Simulation summary

## In-Ga-O in the amorphous phase (In:Ga at. ratio 1:2), O atom (bonded to 2 In and 2 Ga; 2.49 Å from the defect) at interstitial H (charge -1; as a hydroxyl; nearest metals Ga at 2.3 Å, Ga at 2.5 Å, In at 2.7 Å, Ga at 2.9 Å and In at 3.1 Å)
r2SCAN meta-GGA results
remark: not checked against measurements; a learned potential made the glass; metals trap two of the electrons, and in HSE06 such forms are almost never as stable as charge +1; without the cell's charged background, about 0.2 eV higher per unit of positive charge; with the core hole its sign may differ
initial-state O 1s core-level shift (CLS) from the mean O binding energy in the defect-free film: -0.09 eV
change in the atom's initial-state O 1s binding energy on introducing the defect: -0.22 eV

## amorphous multicomponent oxide with In, Ga and Zn cations in a mole ratio of 1:4:1, O atom (bonded to 2 Ga and 1 Zn; to 1 In, 1 Ga and 2 Zn without the defect; 3.51 Å from the defect) at an O vacancy holding one H (charge +1; as H on metal; the missing O was bonded to 1 In and 2 Ga; nearest metals Zn at 2.0 Å, In at 2.3 Å, Ga at 2.7 Å, Ga at 3.1 Å and Ga at 3.4 Å)
r2SCAN meta-GGA results
remark: not checked against measurements; a learned potential made the glass; includes a lasting rearrangement of the glass; without the cell's charged background, about 0.2 eV higher per unit of positive charge; with the core hole its sign may differ
initial-state O 1s core-level shift (CLS) from the mean O binding energy in the defect-free film: 0.07 eV
change in the atom's initial-state O 1s binding energy on introducing the defect: -0.02 eV

## InGaZnO4 (amorphous, low density, 4.75 g/cm³), O atom (bonded to 2 In, 1 Ga and 1 Zn; 3.00 Å from the defect) at interstitial H (charge -1; as H on metal; nearest metals Ga at 1.7 Å, Zn at 1.7 Å, Zn at 3.4 Å, In at 3.6 Å and Zn at 3.6 Å)
r2SCAN meta-GGA results
remark: not checked against measurements; a learned potential made the glass; usually not the lowest form at this charge; without the cell's charged background, about 0.2 eV higher per unit of positive charge; with the core hole its sign may differ
initial-state O 1s core-level shift (CLS) from the mean O binding energy in the defect-free film: -0.51 eV
change in the atom's initial-state O 1s binding energy on introducing the defect: -0.46 eV

## In-Zn-O in the amorphous phase (In:Zn at. ratio 5:1), O atom (bonded to 4 In; 2.79 Å from the defect) at interstitial H (charge -1; as H on metal; nearest metals In at 1.9 Å, In at 2.0 Å, In at 2.2 Å, In at 3.2 Å and Zn at 3.3 Å)
r2SCAN meta-GGA results
remark: not checked against measurements; a learned potential made the glass; usually not the lowest form at this charge; without the cell's charged background, about 0.2 eV higher per unit of positive charge; with the core hole its sign may differ
initial-state O 1s core-level shift (CLS) from the mean O binding energy in the defect-free film: 0.02 eV
change in the atom's initial-state O 1s binding energy on introducing the defect: -0.21 eV

## amorphous In-Ga-Zn oxide (In:Ga:Zn = 2:1:2), O atom (bonded to 2 In, 1 Ga and 1 Zn; 2.58 Å from the defect) at an O vacancy holding two H (charge 0; as two H on metals; the missing O was bonded to 1 In, 1 Ga and 2 Zn; nearest metals Zn at 2.0 Å, Zn at 2.0 Å, Ga at 2.5 Å, In at 2.8 Å and Zn at 3.1 Å)
r2SCAN meta-GGA results
remark: not checked against measurements; a learned potential made the glass; includes a lasting rearrangement of the glass; with the core hole its sign may differ
initial-state O 1s core-level shift (CLS) from the mean O binding energy in the defect-free film: 0.18 eV
change in the atom's initial-state O 1s binding energy on introducing the defect: 0.22 eV

## amorphous Ga-Zn oxide (Ga:Zn = 2:1), O atom (bonded to 1 Ga and 2 Zn; to 2 Ga and 2 Zn without the defect; 2.51 Å from the defect) at an O vacancy holding one H (charge -1; as H on metal; the missing O was bonded to 2 Ga and 2 Zn; nearest metals Ga at 1.1 Å, Ga at 1.7 Å, Zn at 2.5 Å, Ga at 3.2 Å and Zn at 3.4 Å)
r2SCAN meta-GGA results
remark: not checked against measurements; a learned potential made the glass; metals trap two of the electrons, and in HSE06 such forms are almost never as stable as charge +1; includes a lasting rearrangement of the glass; without the cell's charged background, about 0.2 eV higher per unit of positive charge; with the core hole its sign may differ
initial-state O 1s core-level shift (CLS) from the mean O binding energy in the defect-free film: -0.67 eV
change in the atom's initial-state O 1s binding energy on introducing the defect: -0.73 eV

## amorphous multicomponent oxide with In, Ga and Zn cations in a mole ratio of 10:1:1, O atom (bonded to 3 In; 3.52 Å from the defect) at an O vacancy holding one H (charge -1; as H on metal; the missing O was bonded to 4 In; nearest metals In at 1.7 Å, In at 1.9 Å, In at 2.2 Å, In at 3.1 Å and In at 3.7 Å)
r2SCAN meta-GGA results
remark: not checked against measurements; a learned potential made the glass; it may ionize in a larger cell; metals trap two of the electrons, and in HSE06 such forms are almost never as stable as charge +1; without the cell's charged background, about 0.2 eV higher per unit of positive charge; with the core hole its sign may differ
initial-state O 1s core-level shift (CLS) from the mean O binding energy in the defect-free film: -0.29 eV
change in the atom's initial-state O 1s binding energy on introducing the defect: -0.28 eV

## amorphous multicomponent oxide with In, Ga and Zn cations in a mole ratio of 1:3:6, O atom (bonded to 1 In and 3 Zn; 3.64 Å from the defect) at an O vacancy (charge +2; the missing O was bonded to 1 Ga and 3 Zn; nearest metals Zn at 2.1 Å, Ga at 2.3 Å, Zn at 2.5 Å, Zn at 2.6 Å and Zn at 3.1 Å)
r2SCAN meta-GGA results
remark: not checked against measurements; a learned potential made the glass; includes a lasting rearrangement of the glass; without the cell's charged background, about 0.2 eV higher per unit of positive charge; with the core hole its sign may differ
initial-state O 1s core-level shift (CLS) from the mean O binding energy in the defect-free film: -0.22 eV
change in the atom's initial-state O 1s binding energy on introducing the defect: 0.29 eV